First-principles data

With transition-state theory on r2SCAN+rVV10, we obtain for the reaction [C2H5O]* + HfCl4 → Cl* + [C2H5O]HfCl3 at a full inhibitor layer of ethanol (bound by EtOH → C2H5O* + ½ H2; 6.7 per nm²) on pristine W(110) (1.48 nm² cell, gas at 10 Pa) (remark: not checked against measurements; a higher saddle may lie on the way; a lower path may exist; an unconfirmed saddle; with estimated vibrations) a log10 of the prefactor of the reaction from the adsorbed state in s⁻¹ (250 °C) of 11.3.

With transition-state theory on r2SCAN+rVV10, we obtain for the reaction N-[C6H12BO2]* + Ru(EtCp)2 → N-Ru(EtCp)* + [C6H12BO2]EtCp (Ru(EtCp)2 = bis(ethylcyclopentadienyl)ruthenium) at a full inhibitor layer of pinacolborane (bound by HBpin + H* → BC6H12O2* + H2; 1.7 per nm²) on amorphous Si3N4 with 4.3 NH2 and 4.3 NH per nm² (1.16 nm² cell, gas at 10 Pa) (remark: not checked against measurements; from a constrained structure, not a true saddle; its edge-sharing tetrahedra may be unusually reactive; one patch of a glass that a learned potential made; the slab has a lower form; with estimated vibrations) a log10 of the prefactor of the reaction from the adsorbed state in s⁻¹ (250 °C) of 12.9 and a log10 of the rate constant of the reaction from the adsorbed state in s⁻¹ (250 °C) of -46.3.

Calculations on the reaction O-[C3H9Si]* + InCp → O-In* + [C3H9Si]C5H5 (InCp = (cyclopentadienyl)indium) at a full inhibitor layer of (dimethylamino)trimethylsilane (bound by SiMe3(NMe2) + H* → SiC3H9* + C2H7N; 2.7 per nm²) on amorphous Al2O3 with 7.2 OH per nm² (1.11 nm² cell, gas at 10 Pa) with transition-state theory on r2SCAN+rVV10 (remark: not checked against measurements; an unconfirmed saddle; one patch of a glass that a learned potential made; the slab has a lower form; with estimated vibrations) yield a log10 of the prefactor of the reaction from the adsorbed state in s⁻¹ (250 °C) of 12.5 and a log10 of the rate constant of the reaction from the adsorbed state in s⁻¹ (250 °C) of -10.5.

With transition-state theory on r2SCAN+rVV10, we obtain for the reaction [C5H4N]* + MoO2Cl2 → Cl* + [C5H4N]MoO2Cl* at a full inhibitor layer of pyridine (bound by pyridine → C5H4N* + ½ H2; 4.6 per nm²) on bare Mo(110) (1.54 nm² cell, gas at 10 Pa) (remark: not checked against measurements; from a constrained structure, not a true saddle; the adsorbed precursor is ionized, so this holds only at about one per cell; with estimated vibrations) a log10 of the prefactor of the reaction from the adsorbed state in s⁻¹ (400 °C) of 11.5 and a log10 of the rate constant of the reaction from the adsorbed state in s⁻¹ (400 °C) of 1.4.

With transition-state theory on r2SCAN+rVV10, we obtain for the reaction O-[C3H9Si]* + MoO2Cl2 → O-MoO2Cl* + [C3H9Si]Cl at a full inhibitor layer of (dimethylamino)trimethylsilane (bound by SiMe3(NMe2) + H* → SiC3H9* + C2H7N; 2.3 per nm²) on hydroxylated rutile SnO2(110), with 4.7 terminal OH and 4.7 bridging OH per nm² (1.29 nm² cell, gas at 10 Pa) (remark: not checked against measurements; an unconfirmed saddle; sensitive to the slab's thickness; with estimated vibrations) a log10 of the prefactor of the reaction from the adsorbed state in s⁻¹ (400 °C) of 12.5 and a log10 of the rate constant of the reaction from the adsorbed state in s⁻¹ (400 °C) of -3.1.

Calculations on the reaction Ru(EtCp)* + H2 → RuH* + EtCpH on amorphous MoO3 with 4.1 OH per nm² (a model of molybdenum's native oxide), carrying the product of O-H* + Ru(EtCp)(dmpd) → O-Ru(EtCp)* + Hdmpd (1.46 nm² cell, gas at 10 Pa) with transition-state theory on r2SCAN+rVV10 (remark: not checked against measurements; from a constrained structure, not a true saddle; one patch of a glass that a learned potential made; the precursor's own reaction is doubtful; with estimated vibrations) yield a log10 of the prefactor of the reaction from the adsorbed state in s⁻¹ (250 °C) of 10.8 and a log10 of the rate constant of the reaction from the adsorbed state in s⁻¹ (250 °C) of 0.2.

Calculations on the reaction [C4H7O2]* + HfCp(NMe2)3 → NMe2* + [C4H7O2]Hf(C5H5)(NMe2)2* (HfCp(NMe2)3 = (cyclopentadienyl)tris(dimethylamido)hafnium) at a full inhibitor layer of butanoic acid (bound by nPrCOOH → C4H7O2* + ½ H2; 6.1 per nm²), less one molecule per cell, on bare Cu(111) (1.48 nm² cell, gas at 10 Pa) with transition-state theory on r2SCAN+rVV10 (remark: not checked against measurements; a structure isn't fully relaxed; a surface atom is drawn up, over an unknown barrier; from a constrained structure, not a true saddle; with estimated vibrations) yield a log10 of the prefactor of the reaction from the adsorbed state in s⁻¹ (250 °C) of 12.7 and a log10 of the rate constant of the reaction from the adsorbed state in s⁻¹ (250 °C) of -22.3.

With transition-state theory on r2SCAN+rVV10, we obtain for the reaction [C2H6N]* + Ru(cymene)(chd) → [C2H6N]Ru(cymene)* + chd (Ru(cymene)(chd) = (1,3-cyclohexadiene)(p-cymene)ruthenium) at a full inhibitor layer of bis(dimethylamino)dimethylsilane (bound by SiMe2(NMe2)2 → SiC4H12N* + C2H6N*; 1.1 per nm²), less one molecule per cell, on bare TiN(100) (1.78 nm² cell, gas at 10 Pa) (remark: not checked against measurements; from a constrained structure, not a true saddle; its electronic state is in doubt; with estimated vibrations) a log10 of the prefactor of the reaction from the adsorbed state in s⁻¹ (250 °C) of 12.6 and a log10 of the rate constant of the reaction from the adsorbed state in s⁻¹ (250 °C) of -25.5.

With transition-state theory on r2SCAN+rVV10, we obtain for the reaction CoCp(CO)2 → Co(CO)2* + C5H5* (CoCp(CO)2 = dicarbonyl(cyclopentadienyl)cobalt) at a full inhibitor layer of acetylacetone (enol) (bound by Hacac → C5H7O2* + ½ H2; 2.7 per nm²) on bare Co(0001) (1.47 nm² cell, gas at 10 Pa) (remark: not checked against measurements; a higher saddle may lie on the way; an unconfirmed saddle; the inhibitors move aside, over an unknown barrier; with estimated vibrations) a log10 of the prefactor of the reaction from the adsorbed state in s⁻¹ (250 °C) of 11.6 and a log10 of the rate constant of the reaction from the adsorbed state in s⁻¹ (250 °C) of -12.8.

Calculations on the reaction [C6H5O3P]H* + Ru(EtCp)2 → [C6H5O3P]Ru(EtCp)* + EtCpH (Ru(EtCp)2 = bis(ethylcyclopentadienyl)ruthenium) at a full inhibitor layer of phenylphosphonic acid (bound by PhPO3H2 + OH* → PC6H6O3* + H2O; 3.4 per nm²), less one molecule per cell, on amorphous SiO2 film surface with an areal OH density of 4.1/nm² (1.45 nm² cell, gas at 10 Pa) with transition-state theory on r2SCAN+rVV10 (remark: not checked against measurements; an unconfirmed saddle; one patch of a glass that a learned potential made; the slab has a lower form; with estimated vibrations) yield a log10 of the prefactor of the reaction from the adsorbed state in s⁻¹ (250 °C) of 11.1 and a log10 of the rate constant of the reaction from the adsorbed state in s⁻¹ (250 °C) of -12.6.

Calculations on the reaction Ge-H* + SiCl4 → Ge-SiCl3* + HCl on Si0.5Ge0.5(100)-(2×1), with one H on each dimer atom (1.22 nm² cell, gas at 10 Pa) with transition-state theory on r2SCAN+rVV10 (remark: this method missed its lab check on sticking probabilities; one random arrangement of the alloy; other bonds change too; with estimated vibrations) yield a log10 of the prefactor of the reaction from the adsorbed state in s⁻¹ (250 °C) of 12.2 and a log10 of the rate constant of the reaction from the adsorbed state in s⁻¹ (250 °C) of -5.4.

Calculations on the reaction Ru(chd)(cymene·H)* + H2 → Ru(cymene·H)(H2)* + chd on amorphous WO3 with 4.1 OH per nm² (a model of tungsten's native oxide), carrying the product of O-H* + Ru(cymene)(chd) → O-Ru(chd)(cymene·H)* (1.46 nm² cell, gas at 10 Pa) with transition-state theory on r2SCAN+rVV10 (remark: not checked against measurements; a higher saddle may lie on the way; a lower path may exist; an unconfirmed saddle; from a constrained structure, not a true saddle; one patch of a glass that a learned potential made; with estimated vibrations) yield a log10 of the prefactor of the reaction from the adsorbed state in s⁻¹ (250 °C) of 11.2 and a log10 of the rate constant of the reaction from the adsorbed state in s⁻¹ (250 °C) of -0.2.

With transition-state theory on r2SCAN+rVV10, we obtain for the reaction Ru(tmm)(CO)3 → Ru(tmm)(CO)2* + CO* (Ru(tmm)(CO)3 = tricarbonyl(trimethylenemethane)ruthenium) at a full inhibitor layer of imidazole (bound by imidazole → C3H3N2* + ½ H2; 4.4 per nm²), less one molecule per cell, on pristine Ru(0001) (1.57 nm² cell, gas at 10 Pa) (remark: not checked against measurements; from a constrained structure, not a true saddle; the inhibitors move aside, over an unknown barrier; the top may be a constrained point on the way into the layer; with estimated vibrations) a log10 of the prefactor of the reaction from the adsorbed state in s⁻¹ (250 °C) of 12.8 and a log10 of the rate constant of the reaction from the adsorbed state in s⁻¹ (250 °C) of 1.1.

With transition-state theory on r2SCAN+rVV10, we obtain for the reaction MoO2Cl2 → MoO2Cl* + Cl* at a full inhibitor layer of butanethiol (bound by BuSH + OH* → C4H9S* + H2O; 3.8 per nm²) on hydroxylated m-HfO2(-111) (2.3 terminal OH/nm², 2.3 bridging OH/nm²) (1.31 nm² cell, gas at 10 Pa) (remark: not checked against measurements; from a constrained structure, not a true saddle; the top may be a constrained point on the way into the layer; the top of the way in, as none of the reaction's own was located; with estimated vibrations) a log10 of the prefactor of the reaction from the adsorbed state in s⁻¹ (400 °C) of 12.8 and a log10 of the rate constant of the reaction from the adsorbed state in s⁻¹ (400 °C) of 6.2.

With transition-state theory on r2SCAN+rVV10, we obtain for the reaction C4H12NSi* + H2 → C4H13NSi + H* at a full inhibitor layer of bis(dimethylamino)dimethylsilane (bound by SiMe2(NMe2)2 + H* → SiC4H12N* + C2H7N; 1.9 per nm²) on amorphous RuO2 film on Ru(0001) bearing 3.8 OH/nm² (model of the native oxide on Ru) (1.57 nm² cell, gas at 10 Pa) (remark: this method missed its lab check on layers' densities and losses; one patch of a glass that a learned potential made; the reference surface relaxed to a lower form; with estimated vibrations) a log10 of the prefactor of the reaction from the adsorbed state in s⁻¹ (250 °C) of 11.6 and a log10 of the rate constant of the reaction from the adsorbed state in s⁻¹ (250 °C) of -6.8.

Calculations on the reaction MoO2Cl2 → MoO2Cl* + Cl* at a full inhibitor layer of butanethiol (bound by BuSH + OH* → C4H9S* + H2O; 5.8 per nm²) on hexagonal-phase La2O3(0001) hydroxylated to 10.0 OH groups/nm² (1.20 nm² cell, gas at 10 Pa) with transition-state theory on r2SCAN+rVV10 (remark: not checked against measurements; from a constrained structure, not a true saddle; the slab has a lower form; the surface has many forms, and lower ones may exist; with estimated vibrations) yield a log10 of the prefactor of the reaction from the adsorbed state in s⁻¹ (400 °C) of 12.4 and a log10 of the rate constant of the reaction from the adsorbed state in s⁻¹ (400 °C) of 1.4.

With transition-state theory on r2SCAN+rVV10, we obtain for the reaction O-H* + HfCp(NMe2)3 → O-Hf(NMe2)3* + CpH (HfCp(NMe2)3 = (cyclopentadienyl)tris(dimethylamido)hafnium) on wurtzite CoO(0001) with 5.7 bridging OH per nm² (a model of cobalt's native oxide) (1.40 nm² cell, gas at 10 Pa) (remark: this method missed its lab check on sticking probabilities; a higher saddle may lie on the way; a lower path may exist; includes a rearrangement of the surface; with estimated vibrations) a log10 of the prefactor of the reaction from the adsorbed state in s⁻¹ (250 °C) of 13.1 and a log10 of the rate constant of the reaction from the adsorbed state in s⁻¹ (250 °C) of 3.1.

With transition-state theory on r2SCAN+rVV10, we obtain for the reaction Ru(EtCp)(NC4H4) → Ru(NC4H4)* + EtCp* (Ru(EtCp)(NC4H4) = (ethylcyclopentadienyl)(pyrrolyl)ruthenium) on bare cubic TaN(100), distorted (1.54 nm² cell, gas at 10 Pa) (remark: this method missed its lab check on sticking probabilities; a higher saddle may lie on the way; a structure isn't fully relaxed; crowded by its periodic images; its electronic state is in doubt; the adsorbed molecule has a nearly broken bond; the ideal slab's distortion is peculiar to this cell; with estimated vibrations) a log10 of the prefactor of the reaction from the adsorbed state in s⁻¹ (250 °C) of 12.9 and a log10 of the rate constant of the reaction from the adsorbed state in s⁻¹ (250 °C) of -0.5.

Calculations on the reaction O-H* + Hf(MeCp)2Me(OMe) → O-Hf(MeCp)2(OMe)* + CH4 (Hf(MeCp)2Me(OMe) = methoxo(methyl)bis(methylcyclopentadienyl)hafnium) on amorphous Si2N2O surface terminated with 1.7 NH2, 3.4 OH and 3.4 NH groups per nm² (1.18 nm² cell, gas at 10 Pa) with transition-state theory on r2SCAN+rVV10 (remark: this method missed its lab check on sticking probabilities; its edge-sharing tetrahedra may be unusually reactive; one patch of a glass that a learned potential made; the slab has a lower form; with estimated vibrations) yield a log10 of the prefactor of the reaction from the adsorbed state in s⁻¹ (250 °C) of 10.5 and a log10 of the rate constant of the reaction from the adsorbed state in s⁻¹ (250 °C) of 2.8.

Calculations on the reaction MoO2Cl2 → MoOCl* + O* + Cl* (in which further bonds part too) on W-terminated WC(0001), bare (0.88 nm² cell, gas at 10 Pa) with transition-state theory on r2SCAN+rVV10 (remark: this method missed its lab check on sticking probabilities; a bond of the adsorbed molecule is much longer than in the gas; a lower path may exist; a lower, reacted state exists; a structure isn't fully relaxed; other bonds change too; with estimated vibrations) yield a log10 of the prefactor of the reaction from the adsorbed state in s⁻¹ (250 °C) of 12.6 and a log10 of the rate constant of the reaction from the adsorbed state in s⁻¹ (250 °C) of 0.2.

Calculations on the reaction Ru(cymene)(chd·H)* + H2 → Ru(chd·H)(H2)* + cymene (with the co-reactant's H-H bond parted) on amorphous Ta2O5 with 4.7 OH per nm², functionalized through O-H* + Ru(cymene)(chd) → O-Ru(cymene)(chd·H)*, chd = cyclohexadiene (1.27 nm² cell, gas at 10 Pa) with transition-state theory on r2SCAN+rVV10 (remark: not checked against measurements; a lower path may exist; an approximate top, which may be no true saddle; an unconfirmed saddle; one patch of a glass that a learned potential made; the slab has a lower form; with estimated vibrations) yield a log10 of the prefactor of the reaction from the adsorbed state in s⁻¹ (250 °C) of 11.8 and a log10 of the rate constant of the reaction from the adsorbed state in s⁻¹ (250 °C) of 1.0.